substitutional lanthanum on the silicon site in the vicinity of the polar-face 4H-SiC/SiO2 interface, interface 2: SiO2 on C-face 4H-SiC(000-1), depth in SiC: 0.9 Å, nearest neighbors of site: 4 C by HISS (remark: one site in one model; includes a wider rearrangement of the stack; not converged with the cell's size; its depth differs with its charge) -> trap energy E_T − E_V for the -1/-3 transition, with E_V of 4H-SiC 2.74 eV
gaseous CF2Cl2, name: dichlorodifluoromethane by G0W0@ωB97X-D3(BJ)//ωB97X-D3(BJ) -> IE of occupied level 1, numbered from the top with degenerate levels merged 12.3 eV, IE of occupied level 2, numbered from the top with degenerate levels merged 12.7 eV, IE of occupied level 3, numbered from the top with degenerate levels merged 13.2 eV, IE of occupied level 4, numbered from the top with degenerate levels merged 13.6 eV, IE of occupied level 5, numbered from the top with degenerate levels merged 14.4 eV, IE of occupied level 6, numbered from the top with degenerate levels merged 16.2 eV
hexagonal La2O3(0001) hydroxylated to 10.0 OH groups/nm², surface O atom (bonded to 3 La, and to Al of the adsorbate; 0.8 Å below the adsorbate-free surface's top heavy atom) beside the adsorbed product of the step O-AlMe2* + H2O → O-AlMe(OH)* + CH4 (earlier: AlMe3 monomer binds at O-H and loses Me as CH4), at a coverage of 0.83/nm² by HSE06 ΔSCF on r2SCAN+rVV10 geometries (remark: its lab check passed, but had no case like this; one of several forms of this termination; the surface is metastable, as it has a lower form; the product may have lower forms; a little less sure, as it converged slowly) -> O 1s core ionization energy (relative to the vacuum level of the surface with no adsorbate, calibrated using one experimental peak) 532.83 eV
Ir (Fm-3m), adsorbed atomic F on the (111) surface, unreconstructed, with the B step (close-packed, with a triangular microfacet), on the vicinal (332) surface with terraces 12.5 Å wide, one F per 8.1 Å of step, with F at the step, bonded to 1 Ir of the step's edge by DFT-PBEsol (remark: converged only to about 0.04 eV) -> WF shift vs. the pristine surface 0.44 eV
a single Au adatom at a B step (with a triangular microfacet) of Co(0001) by RPBE (remark: the same calculation in r2SCAN+rVV10 missed its lab check on barriers) -> E_d on the upper terrace (hop mechanism) 0.060 eV, energy barrier for hops parallel to the step, at its lower edge 0.352 eV, activation energy for hopping down over the step edge, starting at the upper edge 0.280 eV, Ehrlich–Schwoebel barrier for hopping (step-descent saddle energy minus terrace saddle energy) 0.135 eV, Ehrlich–Schwoebel barrier for exchange (step-descent saddle energy minus terrace saddle energy) 0.345 eV
bare non-crystalline Al2O3, surface Al atom (bonded to 4 O; 2.4 Å below the adsorbate-free surface's top heavy atom) beside reacted ZrCl4 (split into Cl3Zr (on Al and O) and Cl (on Al)), at a coverage of 0.90/nm² by r2SCAN on r2SCAN+rVV10 geometries (remark: one small patch, and a learned potential made the glass; other products may be lower) -> ground-state Bader charge of Al 2.48 e, Bader charge of Al with the core hole (hole charge included) 2.94 e
SeZn, Ge-on-Zn substitution, net charge +2 e by DFT-r2SCAN -> diagonal element of the isotropic on-site force-constant matrix of Ge 12.2 eV/Å²
substitutional Nb at the Ni site 4.3 Å below the Al-terminated NiAl(100) surface by RPBE on rescaled rev-vdW-DF2 geometries (remark: the same calculation in rev-vdW-DF2 missed its lab check on pure metals; the clean slab may be magnetic) -> ΔE for host + Nb(s) → host with Nb replacing one Ni + Ni(s, ferromagnetic) 2.38 eV
a-InGaO (In:Ga = 1:5), O atom (bonded to 3 Ga; 3.88 Å from the defect) at interstitial H (charge +1; as a hydroxyl; nearest metals Ga at 2.3 Å, Ga at 2.6 Å, Ga at 2.8 Å, Ga at 2.8 Å and Ga at 2.8 Å) by LAK on r2SCAN geometries (remark: such values missed their lab check; a learned potential made the glass) -> NQCC C_Q for ¹⁷O 5.68 MHz
aqueous-phase hydrolysis of the Si-Ge linkage by water in the SiH2(GeH3)-GeH3 cluster representing SiGe, neat H₂O, associative path, 6 added explicit H₂O by LC-ωPBE-D3(BJ)/SMD//B3LYP-D4 (remark: this method missed its lab check; the change with temperature is unreliable; ωB97M-V's barriers for Ge and SiGe are far above those from measured etch rates) -> base-10 logarithm of the per-bond Eyring rate (s⁻¹) in neat water at 80 °C -5.7, base-10 logarithm of the per-bond Eyring rate (s⁻¹) in neat water at 160 °C -3.9
dissociation of adsorbed W(C6H6) into W* and C6H6* on W(110) by rev-vdW-DF2 (remark: this method missed its lab check; an adsorbate's ring lies on the surface, and has nearly left its metal) -> E_a from the adsorbed reactant 0.43 eV
Cu(acac)2 adsorbed on Al-terminated θ-CuAl2(001) precovered with 16.4 H per nm², 1.83 nm² cell, acac: acetylacetonate by rev-vdW-DF2 (remark: the surface itself rearranges; the layer rearranges into a higher form than its reference, and a lower one may exist; may include a further rebuilding of the surface) -> Bader net charge Q_ads -1.90 e, work function change upon adsorption, ΔΦ -1.45 eV, wavenumber of the stiffest harmonic adsorbate mode 3112 cm-1
initially bare monoclinic ZrO2(-111), then modified (O replaced by 2 Br: 5.3 per nm²), recoil ejection of ZrBr2 from the surface, kick along the outward normal to the group ZrBr2 as a whole, which has 2 Zr-O and 2 Zr-Br bonds to the surface and whose Zr lies 1.93 Å below the highest atom, 1.33 nm² cell at 0 K, one trajectory after a recoil of 12.04 eV, the departing fragment being the kicked atoms with any ligands that hung on them, less any that have broken away by r2SCAN molecular dynamics (remark: may be off, as the trajectory didn't conserve energy well) -> out-of-plane kinetic energy of the departing fragment at 16.96 fs 10.89 eV, out-of-plane kinetic energy of the departing fragment at 34.95 fs 8.97 eV, out-of-plane kinetic energy of the departing fragment at 55.49 fs 7.11 eV, out-of-plane kinetic energy of the departing fragment at 79.11 fs 6.57 eV, out-of-plane kinetic energy of the departing fragment at 103.11 fs 4.12 eV, out-of-plane kinetic energy of the departing fragment at 132.22 fs 3.43 eV
α-cristobalite SiO2(101) with 4.9 single silanols per nm², Zn atom (in CH3O3Zn; bonded to 2 O, and to 2 O of the surface) of the adsorbed product of the step O-ZnMe* + O3 → O-Zn(OOOMe)* (earlier: ZnMe2 binds at O-H and loses Me as CH4), coverage 0.61 per nm² by r2SCAN ΔSCF on r2SCAN+rVV10 geometries (remark: its lab check passed, but had no case like this; its calibration, in a metal, may not carry over; the product may have lower forms) -> Zn 2p3/2 core ionization energy (relative to the vacuum level of the surface with no adsorbate, calibrated using one experimental peak) 1028.23 eV
Si(100)-2×1 fully covered by F-Si-Si-F dimers, one impact of a neutral 5 eV F atom, straight down the normal, aimed 1.31 Å off the Si atom sitting 2.5 Å below the top and 0.63 Å off the Si atom sitting 3.9 Å below the top, slab at 0 K, at the point of strongest force on the projectile by r2SCAN molecular dynamics (remark: one trajectory, not a mean) -> force acting on the projectile 9.6 eV/Å, internuclear distance between the projectile and the closest Si atom 1.50 Å, projectile depth d below the host's uppermost atom (d < 0 above it) 1.73 Å, E_k(projectile) 4.69 eV
clean (10-10) facet of AlN, ordered monolayer of the phosphonic acid C4H11O3P (R-PO(OH)2 → RPO3H* + H*, R = butyl, H* on a surface anion), molecules packed at 2.59 per nm², 2 to a cell by rev-vdW-DF2 (remark: this kind of calculation missed its lab check; such tilts were far too large; protons moved, so the layer isn't quite the equation's product) -> average angle between the molecular tails and the surface normal 86.5 deg
β-Si3N4(0001) with 6.0 NH2 and 6.0 NH per nm², N atom (in C2CoNO3; bonded to O and Co) of the adsorbed product of the step Co(CO)3(NO) → Co(CO)2(NO)* + CO, coverage 0.67 per nm² by PBEsol ΔSCF on r2SCAN+rVV10 geometries (remark: not checked against measurements; the product may have lower forms; less sure, as electrons probably drifted into a level that the hole pulls down) -> N 1s CLS vs. gaseous Co(CO)3(NO) (N site bonded to O and Co) -3.26 eV
GaP (F-43m, #216), C_P at the Ga-core Lomer edge dislocation, Burgers vector 1/2⟨110⟩, line along ⟨110⟩, glide plane (001), core structure: 5/7 ring, one defect per 15.4 Å of line by DFT-r2SCAN (remark: not checked against measurements; includes the potential of a charged line, which depends on the cell; the crystal between the cell's cores is strongly sheared) -> charge transition level ε(+1/-1) at the dislocation core, relative to the bulk VBM 0.55 eV
AsGa, O–vacancy defect pair (O_As–V_Ga), total magnetic moment 2 μB for q = 0 and 1 μB for q = -1 by HISS (remark: this method missed its lab check) -> (0/-1) defect level above the top of the valence band 0.37 eV, (0/-1) defect level below the bottom of the conduction band 1.35 eV
a-InZnO (In:Zn = 1:5), hydroxyl's O at interstitial H (charge -1; with two electrons trapped on metals) by LAK on r2SCAN geometries (remark: such values missed their lab check; a learned potential made the glass; most sites may ionize in a larger cell; some sites include a lasting rearrangement of the glass; most sites are probably less stable than at charge +1) -> ⟨abs(C_Q)⟩ of ¹⁷O over 11 sites bonded to 3 Zn 5.36 MHz
bixbyite In2O3, Si–Ti defect pair (Si_In–Ti_In), charge +2, C1 symmetry, further mode above the host's phonon bands: the only one, largest on an O with 3 In as neighbours by DFT-r2SCAN -> harmonic vibrational frequency 669 cm-1
Si2Ti (Fddd, #70), Pd randomly substituted for Ti, 2.9 defects per 100 lattice sites, i.e. 9% of the Ti sublattice by r2SCAN on PBEsol geometries -> density of states at the Fermi level 0.32 states/(eV atom)
HfN (Fm-3m, #225), Bi diffusion via vacancies, Hf-substitutional, in a pair with V_Hf, rich limits at Δμ_i = 0 or zero vacancy formation energy, whichever is reached first, without other compounds by PBEsol on r2SCAN geometries (remark: the same calculation in r2SCAN missed its lab check; diffusion in real samples may be far faster) -> activation energy of diffusion with equilibrium vacancies, Hf-rich 6.41 eV, activation energy of diffusion with equilibrium vacancies, N-rich 4.51 eV
single O vacancy near where Al2O3 meets the In-terminated (001) face of InP, 5.8 Å into the amorphous Al2O3 from interface 1, the upper cation-terminated (001) face of InP against Al2O3, at a site bonded to 3 Al by DFT-HSE06 (remark: one site in one model; one charge is only metastable; a nearby site is lower; a lower state of another sort isn't counted; not converged with the cell's size; a lower structure may be missing; this method missed its lab check) -> defect level (+2/0) above E_V of a-Al2O3 3.64 eV, separation between the amorphous Al2O3 conduction-band edge and the +2/0 trap level, E_C − E_t 1.80 eV